HSE06 + Boltzmann transport with a constant mean free path gives La2Pd2In (space group P4/mbm) (r2SCAN structure) (remark: the same calculation in r2SCAN missed its lab check; the mean Hall coefficient's sign depends on the scattering that is assumed) an ordinary weak-field Hall coefficient at 295 K (negative if electron-like) (field along a) of 1.79 ×10⁻¹⁰ m³/C, an ordinary weak-field Hall coefficient at 295 K (negative if electron-like) (field along c) of 2.82 ×10⁻¹⁰ m³/C and an ordinary weak-field Hall coefficient at 295 K (negative if electron-like) (averaged over directions) of 2.13 ×10⁻¹⁰ m³/C. RPBE + Boltzmann transport with electron-phonon scattering gives CrB-type strontium monosilicide (axes c < a < b) (remark: the same calculation in r2SCAN missed its lab check on Hall coefficients for a constant mean free path; so anisotropic that a polycrystal's value can lie far from the mean; the functionals disagree on the Hall coefficient's sign) an ordinary weak-field Hall coefficient at 295 K (negative if electron-like) (field along a) of -16.4 ×10⁻¹⁰ m³/C, an ordinary weak-field Hall coefficient at 295 K (negative if electron-like) (field along b) of 13.9 ×10⁻¹⁰ m³/C, an ordinary weak-field Hall coefficient at 295 K (negative if electron-like) (field along c) of -1.02 ×10⁻¹⁰ m³/C and an ordinary weak-field Hall coefficient at 295 K (negative if electron-like) (averaged over directions) of -1.18 ×10⁻¹⁰ m³/C. HSE06 + Boltzmann transport with a constant mean free path gives ZrAu3 (space group Pmmn) (r2SCAN structure, axes a < c < b) (remark: the same calculation in r2SCAN missed its lab check; the mean Hall coefficient's sign depends on the scattering that is assumed; so anisotropic that a polycrystal's value can lie far from the mean) an ordinary weak-field Hall coefficient at 295 K (negative if electron-like) (field along a) of -0.351 ×10⁻¹⁰ m³/C, an ordinary weak-field Hall coefficient at 295 K (negative if electron-like) (field along b) of 0.646 ×10⁻¹⁰ m³/C, an ordinary weak-field Hall coefficient at 295 K (negative if electron-like) (field along c) of 0.668 ×10⁻¹⁰ m³/C and an ordinary weak-field Hall coefficient at 295 K (negative if electron-like) (averaged over directions) of 0.321 ×10⁻¹⁰ m³/C. r2SCAN + Boltzmann transport with a constant mean free path gives LaMg2Cu9 (space group P63/mmc) (r2SCAN structure) (remark: this method missed its lab check; the bands' parts of the mean Hall coefficient nearly cancel, so unequal scattering could change even its sign) an ordinary weak-field Hall coefficient at 295 K (negative if electron-like) (field along a) of 3.56 ×10⁻¹⁰ m³/C, an ordinary weak-field Hall coefficient at 295 K (negative if electron-like) (field along c) of -3.38 ×10⁻¹⁰ m³/C and an ordinary weak-field Hall coefficient at 295 K (negative if electron-like) (averaged over directions) of 1.24 ×10⁻¹⁰ m³/C. PBEsol + Boltzmann transport with a constant mean free path predicts that Cu3AsSe4 (space group I-42m) (r2SCAN structure) (remark: the same calculation in r2SCAN missed its lab check; a component's sign depends on the scattering that is assumed) has an ordinary weak-field Hall coefficient at 295 K (negative if electron-like) (field along a) of 7.94 ×10⁻¹⁰ m³/C, an ordinary weak-field Hall coefficient at 295 K (negative if electron-like) (field along c) of 1.17 ×10⁻¹⁰ m³/C and an ordinary weak-field Hall coefficient at 295 K (negative if electron-like) (averaged over directions) of 5.68 ×10⁻¹⁰ m³/C. r2SCAN + Boltzmann transport with a constant mean free path gives HfGe2 (hafnium digermanide) (space group Cmcm) (r2SCAN structure, axes c < a < b) (remark: this method missed its lab check; so anisotropic that a polycrystal's value can lie far from the mean) an ordinary weak-field Hall coefficient at 295 K (negative if electron-like) (field along a) of -26.7 ×10⁻¹⁰ m³/C, an ordinary weak-field Hall coefficient at 295 K (negative if electron-like) (field along b) of -7.70 ×10⁻¹⁰ m³/C, an ordinary weak-field Hall coefficient at 295 K (negative if electron-like) (field along c) of -27.3 ×10⁻¹⁰ m³/C and an ordinary weak-field Hall coefficient at 295 K (negative if electron-like) (averaged over directions) of -20.6 ×10⁻¹⁰ m³/C. r2SCAN + spin-orbit coupling + Boltzmann transport with a constant mean free path gives Ta2N (ditantalum nitride) (space group P-3m1) (r2SCAN structure) (remark: the same calculation in r2SCAN missed its lab check) an ordinary weak-field Hall coefficient at 295 K (negative if electron-like) (field along a) of -0.520 ×10⁻¹⁰ m³/C, an ordinary weak-field Hall coefficient at 295 K (negative if electron-like) (field along c) of -0.660 ×10⁻¹⁰ m³/C and an ordinary weak-field Hall coefficient at 295 K (negative if electron-like) (averaged over directions) of -0.567 ×10⁻¹⁰ m³/C. r2SCAN + Boltzmann transport with a constant relaxation time predicts that TaBe3 (space group R-3m) (r2SCAN structure) (remark: this method missed its lab check on Hall coefficients for a constant mean free path; the mean Hall coefficient's sign depends on the scattering that is assumed) has an ordinary weak-field Hall coefficient at 295 K (negative if electron-like) (field along a) of 3.36 ×10⁻¹⁰ m³/C, an ordinary weak-field Hall coefficient at 295 K (negative if electron-like) (field along c) of -1.90 ×10⁻¹⁰ m³/C and an ordinary weak-field Hall coefficient at 295 K (negative if electron-like) (averaged over directions) of 1.61 ×10⁻¹⁰ m³/C. r2SCAN + Boltzmann transport with a constant relaxation time predicts that Ca5Au3 (space group I4/mcm) (r2SCAN structure) (remark: this method missed its lab check on Hall coefficients for a constant mean free path; a component's sign depends on the scattering that is assumed) has an ordinary weak-field Hall coefficient at 295 K (negative if electron-like) (field along a) of -11.6 ×10⁻¹⁰ m³/C, an ordinary weak-field Hall coefficient at 295 K (negative if electron-like) (field along c) of -1.51 ×10⁻¹⁰ m³/C and an ordinary weak-field Hall coefficient at 295 K (negative if electron-like) (averaged over directions) of -8.26 ×10⁻¹⁰ m³/C. PBEsol + Boltzmann transport with a constant mean free path predicts that YAgSi (space group P-62m) (r2SCAN structure) (remark: the same calculation in r2SCAN missed its lab check; so anisotropic that a polycrystal's value can lie far from the mean) has an ordinary weak-field Hall coefficient at 295 K (negative if electron-like) (field along a) of -31.0 ×10⁻¹⁰ m³/C, an ordinary weak-field Hall coefficient at 295 K (negative if electron-like) (field along c) of 56.0 ×10⁻¹⁰ m³/C and an ordinary weak-field Hall coefficient at 295 K (negative if electron-like) (averaged over directions) of -2.02 ×10⁻¹⁰ m³/C. LAK + Boltzmann transport with a constant mean free path predicts that Mg2Ga5 (space group I4/mmm) (r2SCAN structure) (remark: the same calculation in r2SCAN missed its lab check; a component's sign depends on the scattering that is assumed) has an ordinary weak-field Hall coefficient at 295 K (negative if electron-like) (field along a) of 4.57 ×10⁻¹⁰ m³/C, an ordinary weak-field Hall coefficient at 295 K (negative if electron-like) (field along c) of -0.184 ×10⁻¹⁰ m³/C and an ordinary weak-field Hall coefficient at 295 K (negative if electron-like) (averaged over directions) of 2.98 ×10⁻¹⁰ m³/C. PBEsol + Boltzmann transport with a constant mean free path predicts that D019 Ni3Sn (r2SCAN structure) (remark: the same calculation in r2SCAN missed its lab check; the mean Hall coefficient's sign depends on the scattering that is assumed; so anisotropic that a polycrystal's value can lie far from the mean) has an ordinary weak-field Hall coefficient at 295 K (negative if electron-like) (field along a) of -2.73 ×10⁻¹⁰ m³/C, an ordinary weak-field Hall coefficient at 295 K (negative if electron-like) (field along c) of 0.382 ×10⁻¹⁰ m³/C and an ordinary weak-field Hall coefficient at 295 K (negative if electron-like) (averaged over directions) of -1.70 ×10⁻¹⁰ m³/C.